Simulation summary

a Ta vacancy in a stack of monoclinic HfO2(001) between TaC(001) electrodes, in the electrode's outer plane at interface 1, at a site bonded to 5 C + 1 O, 7.5×10¹³ per cm² | r2SCAN (remark: one site in one model) | minimum C–C separation across the vacancy: 3.21 Å